[r²SCAN with spin-orbit coupling] monoclinic CH3NH3SnBr3 (space group Pm, #6): energy gap from the r2SCAN meta-GGA with spin-orbit interaction = 0.76 eV
[r²SCAN with spin-orbit coupling] monoclinic In2TeSe2 (space group Cc, #9): energy gap from the r2SCAN meta-GGA with spin-orbit interaction = 1.09 eV
[r²SCAN with spin-orbit coupling] rhombohedral Li3SbTe3 (space group R3m, #160): energy gap from the r2SCAN meta-GGA with spin-orbit interaction = 1.46 eV
[r²SCAN with spin-orbit coupling] orthorhombic BaAg2GeSe4 (space group I222, #23): energy gap from the r2SCAN meta-GGA with spin-orbit interaction = 0.42 eV [lab value: band gap 1.57 eV (orthorhombic)]
[r²SCAN with spin-orbit coupling] orthorhombic GaOF (space group Pmn21, #31): energy gap from the r2SCAN meta-GGA with spin-orbit interaction = 3.00 eV